Relaxed structures from a DFT study of the step TaCl5 → TaCl4* + Cl* on bare Ir(111)

They can include metastable forms, forms that only their symmetry keeps from distorting, and reference structures, such as a clean host or a free molecule. Many lattices were held, and may come from another functional. Learned potentials proposed many of the starting structures, and made any amorphous part.

A slab (5 Cl, 64 Ir and 1 Ta atoms), relaxed in r2SCAN+rVV10 with the first 32 atoms held:
70
Lattice="10.8437 0 0 -5.4218 9.3909 0 0 0 20" pbc="T T F"
Ir 0 1.565 4.75
Ir 2.711 1.565 4.75
Ir 5.422 1.565 4.75
Ir 8.133 1.565 4.75
Ir -1.355 3.913 4.75
Ir 1.355 3.913 4.75
Ir 4.066 3.913 4.75
Ir 6.777 3.913 4.75
Ir -2.711 6.261 4.75
Ir 0 6.261 4.75
Ir 2.711 6.261 4.75
Ir 5.422 6.261 4.75
Ir -4.066 8.608 4.75
Ir -1.355 8.608 4.75
Ir 1.355 8.608 4.75
Ir 4.066 8.608 4.75
Ir 1.355 0.783 6.963
Ir 4.066 0.783 6.963
Ir 6.777 0.783 6.963
Ir 9.488 0.783 6.963
Ir 0 3.13 6.963
Ir 2.711 3.13 6.963
Ir 5.422 3.13 6.963
Ir 8.133 3.13 6.963
Ir -1.356 5.478 6.963
Ir 1.355 5.478 6.963
Ir 4.066 5.478 6.963
Ir 6.777 5.478 6.963
Ir -2.711 7.826 6.963
Ir 0 7.826 6.963
Ir 2.711 7.826 6.963
Ir 5.422 7.826 6.963
Ir -1.346 2.345 9.147
Ir 4.068 2.347 9.148
Ir 6.783 2.347 9.143
Ir 5.43 4.693 9.147
Ir 1.362 7.031 9.129
Ir 4.067 7.036 9.141
Ir -5.414 9.387 9.138
Ir 2.712 9.383 9.145
Ir 5.427 0.015 9.173
Ir 1.353 2.364 9.173
Ir -2.703 4.686 9.233
Ir -0.001 4.689 9.196
Ir 2.724 4.677 9.193
Ir -4.043 7.03 9.17
Ir -1.35 7.03 9.155
Ir -2.701 9.384 9.15
Ir 0.002 1.529 11.319
Ir 2.689 1.533 11.327
Ir 8.147 1.519 11.309
Ir 4.047 3.929 11.347
Ir 6.773 3.913 11.339
Ir 2.721 6.295 11.319
Ir 5.401 6.292 11.325
Ir -4.082 8.621 11.33
Ir -1.358 8.626 11.321
Ir 1.363 8.595 11.329
Ir 4.066 8.604 11.336
Ir 5.422 1.512 11.361
Ir 1.377 3.883 11.443
Ir -2.745 6.285 11.425
Ir 0.022 6.317 11.429
Ir -1.391 3.864 11.46
Cl 5.425 3.129 13.277
Ta -0.409 5.447 13.619
Cl -1.604 3.354 13.884
Cl 1.544 4.047 13.929
Cl -2.619 6.424 13.921
Cl 0.432 6.953 15.132

A slab (5 Cl, 64 Ir and 1 Ta atoms), relaxed in rev-vdW-DF2 with the first 32 atoms held:
70
Lattice="10.8437 0 0 -5.4218 9.3909 0 0 0 20" pbc="T T F"
Ir 0 1.565 4.75
Ir 2.711 1.565 4.75
Ir 5.422 1.565 4.75
Ir 8.133 1.565 4.75
Ir -1.355 3.913 4.75
Ir 1.355 3.913 4.75
Ir 4.066 3.913 4.75
Ir 6.777 3.913 4.75
Ir -2.711 6.261 4.75
Ir 0 6.261 4.75
Ir 2.711 6.261 4.75
Ir 5.422 6.261 4.75
Ir -4.066 8.608 4.75
Ir -1.355 8.608 4.75
Ir 1.355 8.608 4.75
Ir 4.066 8.608 4.75
Ir 1.355 0.783 6.963
Ir 4.066 0.783 6.963
Ir 6.777 0.783 6.963
Ir 9.488 0.783 6.963
Ir 0 3.13 6.963
Ir 2.711 3.13 6.963
Ir 5.422 3.13 6.963
Ir 8.133 3.13 6.963
Ir -1.356 5.478 6.963
Ir 1.355 5.478 6.963
Ir 4.066 5.478 6.963
Ir 6.777 5.478 6.963
Ir -2.711 7.826 6.963
Ir 0 7.826 6.963
Ir 2.711 7.826 6.963
Ir 5.422 7.826 6.963
Ir 1.36 7.032 9.144
Ir 5.426 0.014 9.187
Ir -1.348 2.345 9.16
Ir 4.068 2.347 9.164
Ir 6.781 2.348 9.159
Ir 1.353 2.363 9.187
Ir -2.704 4.687 9.245
Ir -0.001 4.689 9.211
Ir 2.722 4.679 9.207
Ir 5.428 4.693 9.163
Ir -4.045 7.031 9.185
Ir -1.35 7.032 9.17
Ir 4.067 7.037 9.157
Ir -5.415 9.387 9.155
Ir -2.703 9.385 9.165
Ir 2.712 9.384 9.16
Ir 0.001 1.533 11.348
Ir 8.144 1.523 11.337
Ir 2.718 6.294 11.348
Ir -1.359 8.623 11.35
Ir 2.69 1.536 11.356
Ir 5.42 1.513 11.386
Ir 4.045 3.929 11.373
Ir 6.776 3.914 11.366
Ir 5.401 6.289 11.354
Ir -4.082 8.621 11.36
Ir 1.362 8.596 11.358
Ir 4.065 8.605 11.366
Ir -1.387 3.869 11.483
Ir 1.372 3.886 11.472
Ir -2.744 6.284 11.451
Ir 0.019 6.314 11.452
Cl 5.424 3.131 13.321
Ta -0.409 5.435 13.662
Cl -1.602 3.334 13.927
Cl 1.55 4.039 13.977
Cl -2.625 6.411 13.964
Cl 0.44 6.976 15.145

A slab (5 Cl, 64 Ir and 1 Ta atoms), relaxed in PBEsol with the first 32 atoms held:
70
Lattice="10.8437 0 0 -5.4218 9.3909 0 0 0 20" pbc="T T F"
Ir 0 1.565 4.75
Ir 2.711 1.565 4.75
Ir 5.422 1.565 4.75
Ir 8.133 1.565 4.75
Ir -1.355 3.913 4.75
Ir 1.355 3.913 4.75
Ir 4.066 3.913 4.75
Ir 6.777 3.913 4.75
Ir -2.711 6.261 4.75
Ir 0 6.261 4.75
Ir 2.711 6.261 4.75
Ir 5.422 6.261 4.75
Ir -4.066 8.608 4.75
Ir -1.355 8.608 4.75
Ir 1.355 8.608 4.75
Ir 4.066 8.608 4.75
Ir 1.355 0.783 6.963
Ir 4.066 0.783 6.963
Ir 6.777 0.783 6.963
Ir 9.488 0.783 6.963
Ir 0 3.13 6.963
Ir 2.711 3.13 6.963
Ir 5.422 3.13 6.963
Ir 8.133 3.13 6.963
Ir -1.356 5.478 6.963
Ir 1.355 5.478 6.963
Ir 4.066 5.478 6.963
Ir 6.777 5.478 6.963
Ir -2.711 7.826 6.963
Ir 0 7.826 6.963
Ir 2.711 7.826 6.963
Ir 5.422 7.826 6.963
Ir -1.347 2.346 9.134
Ir 4.068 2.348 9.137
Ir 6.781 2.348 9.133
Ir 5.428 4.692 9.136
Ir -1.352 7.031 9.143
Ir 1.364 7.032 9.115
Ir 4.067 7.036 9.128
Ir -5.415 9.388 9.126
Ir -2.703 9.385 9.137
Ir 2.712 9.384 9.131
Ir 5.426 0.015 9.155
Ir 1.352 2.365 9.159
Ir -2.704 4.688 9.213
Ir -0.001 4.689 9.18
Ir 2.72 4.677 9.178
Ir -4.043 7.03 9.156
Ir 0.002 1.529 11.294
Ir 2.688 1.533 11.302
Ir 5.421 1.511 11.334
Ir 8.147 1.517 11.285
Ir 4.044 3.931 11.324
Ir 6.775 3.915 11.315
Ir 2.72 6.296 11.294
Ir 5.401 6.293 11.3
Ir -4.082 8.622 11.304
Ir -1.358 8.627 11.295
Ir 1.364 8.597 11.301
Ir 4.066 8.604 11.307
Ir -1.392 3.863 11.426
Ir 1.375 3.886 11.422
Ir -2.742 6.287 11.402
Ir 0.022 6.323 11.387
Cl 5.42 3.122 13.201
Ta -0.408 5.414 13.574
Cl -1.601 3.335 13.812
Cl 1.536 4.022 13.873
Cl -2.609 6.394 13.858
Cl 0.396 6.871 15.145
